Computed values

Ni$_2$CoSi$_6$(10$\bar{1}$0) in P$\bar{3}$m1, trigonal, 6.6 Å film | vdW-DF | electronic DOS in a window of about ±0.2 eV centered on the Fermi energy: 0.524 states/eV per atom
SnGe$_4$SiN$_8$ in C2/m, monoclinic, C on the N site (next to 3 Ge and 1 Si), 6.25% C | r2SCAN meta-GGA | maximum local spin moment: 0.317 Bohr magnetons
2H-MnBaO$_3$(11$\bar{2}$0) in P6$_3$/mmc, hexagonal, 11.5 Å film | GGA-PBEsol (remark: not the ground state) | total magnetic moment per atom: 0.58 μB per atom
Ga$_9$InAl$_2$Se$_3$S$_9$ in P31m, trigonal | PBE+D3(BJ) | orientationally averaged effective hole mass (harmonic average): 0.404 mₑ | alloy formation enthalpy from the P3m1 parent compounds InGa$_3$SeS$_3$ and AlGa$_3$SeS$_3$: -8.021 meV per atom
Ce$_2$TeI$_2$ in R$\bar{3}$m, rhombohedral, 2D form, 2 layers | LDA (VWN) | total magnetic moment per atom: 0.45 μB per atom
PtSnS$_4$ in P3m1, trigonal, In on the Sn site (site 1 of 2), 1 in 6 | PBE+D3(BJ) | computed max. energy gap near E$_F$: 0.731 eV | computed energy separation between the highest filled and lowest empty states: 0.000 eV
orthorhombic PtGe(001), 9.3 Å film | DFT-LDA (remark: doubtful: it includes the strain energy of another functional's geometry) | surface energy σ: 1.63 J/m2
NbScC$_2$ in R$\bar{3}$m, rhombohedral | GGA-PBEsol | electronic DOS in a window of about ±0.2 eV centered on the Fermi energy: 0.161 states/eV per atom | Fermi velocity averaged over the Fermi surface: 5.366 10⁵ m/s